Simulation summary

monoclinic zirconium oxide(010) surface (P2_1/c, No. 14), 7.9 Å thin film; DFT-r2SCAN; valence band maximum below the vacuum level 3.85 eV
CaMg2I6 (C2/m, No. 12), 2D sheet, 2-layer stack; PBE+D3; valence band maximum below the vacuum level 6.38 eV
ordered Mg0.5Hg0.5Se(11-20) surface (P3m1, No. 156), 8.5 Å thin film; WC; valence band maximum below the vacuum level 5.98 eV
Ga3SbAs2(11-20) surface (P3m1, No. 156), 6.3 Å thin film; DFT-PBE; valence band maximum below the vacuum level 4.89 eV
wurtzite aluminium phosphide(11-20) surface (P6_3mc, No. 186), 15.5 Å thin film; DFT (LDA); valence band maximum below the vacuum level 5.83 eV
Bi2Sb2Se3Te3 (Pm), sheet, 1 layer; DFT (LDA); valence band maximum below the vacuum level 5.42 eV
θ-aluminium oxide(100) surface (C2/m, No. 12), 11.6 Å thin film; DFT-HSE06; valence band maximum below the vacuum level 8.22 eV
Cs4PdNiSb4 (C2/m), (010) surface, 15.1 Å film; HSEsol (remark: doubtful: the cells may differ in a second way, such as a distortion that only some of them made, so their differences needn't come from the stated change); valence band maximum below the vacuum level 3.20 eV
Cd4ZnTe5 (R3m), (11-20) surface, 4.5 Å film; optB88-vdW; valence band maximum below the vacuum level 5.52 eV
SiC3 (R3m), (11-20) surface, 4.2 Å film; DFT-r2SCAN; valence band maximum below the vacuum level 4.79 eV
TiSiN2O(010) surface (Cc, No. 9), 11.6 Å thin film; HSEsol; valence band maximum below the vacuum level 6.07 eV
β-gallium(III) nitride(110) surface, 11.3 Å thin film; DFT-PBEsol; valence band maximum below the vacuum level 5.82 eV [expt.: GaN (P63mc): ionisation energy = 7.5 eV (p-type; sum of electron affinity and band gap)]
PbI2 (P42/mnm), (001) surface, 11.8 Å film; HSE06@PBE; valence band maximum below the vacuum level 6.19 eV
Mo3S4SeTe (Cm, No. 8), 2D sheet, 2-layer stack; PBE+D3(BJ) (remark: doubtful); valence band maximum below the vacuum level 4.65 eV
c-boron phosphide(110) surface, 6.4 Å thin film; DFT-PBE; valence band maximum below the vacuum level 5.77 eV
MgS2 (R-3m), (11-20) surface, 4.0 Å film; r²SCAN+D4; valence band maximum below the vacuum level 5.91 eV
ordered Al0.75Ga0.25Se, 2D sheet; r²SCAN+D3(BJ) (remark: doubtful); valence band maximum below the vacuum level 5.93 eV
Nb4SiTe4 (Pbam, No. 55), 2D sheet, 1L nanosheet; optB88-vdW; valence band maximum below the vacuum level 5.00 eV
HfWO4(100) surface (P2_1, No. 4), 9.8 Å thin film; HSE03; valence band maximum below the vacuum level 4.94 eV
α-Sn (Fd-3m), (110) surface, 11.7 Å film, hydrogen-capped; rVV10; valence band maximum below the vacuum level 4.64 eV
ThTe2I2 (C2/m, No. 12), 2D sheet, 2-layer stack; DFT (LDA); valence band maximum below the vacuum level 5.61 eV
ordered Cd0.5Zn0.5Te(11-20) surface (R3m, No. 160), 8.9 Å thin film; DFT-PBE; valence band maximum below the vacuum level 5.18 eV
aluminum trichloride, 2D sheet; DFT-r2SCAN; valence band maximum below the vacuum level 8.29 eV
ordered TiSe0.5S1.5, 2D sheet; DFT-r2SCAN; valence band maximum below the vacuum level 6.63 eV